We ran RPBE on a regular silicon-silicon bond near the interface of SiO2 with (001) silicon (structural model 2) (1.9 Å into the Si from interface 1, total charge 0, reaction: Si-Si + HCl → Si-Cl + H-Si) (remark: one path at one site in one model; not checked against measurements) and found that its ΔEIS vs. neutral site + HCl(g) is 1.49 eV, its transition-state energy relative to the isolated neutral site and gas-phase HCl is 2.24 eV and its EFS − E(site⁰) − E(HCl, gas) is 0.98 eV.